Within HSE06 on r2SCAN+rVV10 geometries, Ta-doped 2H-MoTe₂ (P63/mmc, 12.5% of Mo sites substituted, 1.6×10²¹ cm⁻³) (layered bulk, neutral dopants in a periodic supercell, undoped r2SCAN+rVV10 lattice parameters, without SOC) (remark: not checked against measurements) is found to have a Ta-projected weight of the conduction-band edge of 2.9 % and an E_c(minority spin) − E_c(majority spin) of 0.022 eV.

Within LAK on r2SCAN geometries, InGaZnO4 (R3m) with Ta on 25% of the In sites (3.1×10²¹ cm⁻³) (crystal with Ga and Zn in separate layers, periodic array of neutral dopants, at the undoped r2SCAN lattice, no spin-orbit coupling) (remark: not checked against measurements) is found to have a Ta-projected weight of the conduction-band edge of 6.8 % and an E_c(minority spin) − E_c(majority spin) of 0.118 eV.

Within r2SCAN meta-GGA, R3m InGaZnO₄ with 25% of the Ga atoms replaced by Ta (3.1×10²¹ cm⁻³) (crystalline, Ga and Zn in distinct layers, ordered neutral dopants, lattice constants fixed at pristine r2SCAN values, SOC neglected) (remark: not checked against measurements; dopant states pin the Fermi level, so the carrier count is an estimate) is found to have a Ta-projected weight of the conduction-band edge of 2.2 % and an E_c(minority spin) − E_c(majority spin) of 0.036 eV.